Simulation summary

Nb4Pt (R-3m) by DFT-r2SCAN => average volume per atom 17 A^3/atom
MgScNO (Pmma) by DFT-HSE06 => formation energy -2.3 eV/atom
LaNi2Al3 (P6/mmm) by DFT (LDA) => electronic density of states near the Fermi level (within about 0.2 eV) 0.640 states/eV per atom
SrMg2Au (Cmcm) by HSEsol => electronic density of states near the Fermi level (within about 0.2 eV) 0.432 states/eV per atom
NbAl3 (Pm-3m) by PET-OMAD-S (machine-learned potential) => polycrystalline P-wave velocity 6.018 km/s, shear sound speed (polycrystalline) 3.014 km/s, ΘD (elastic) 403.4 K
Ni6Ge2Si (P-62m) by DFT (LDA) (remark: doubtful: it includes the strain energy of another functional's geometry) => formation energy -0.5 eV/atom
ordered Sc4ZrZn0.5Hg0.5 (I4/mmm), [110] axis strained uniaxially by +1% by DFT-r2SCAN => theoretical E_gap 0.0 eV
YLu3O8 (Cm) by PBEsol0+SOC (remark: doubtful: it includes the strain energy of another functional's geometry) => YO2–LuO2 mixing energy (C2/m endmembers as reference) 2.020 meV per atom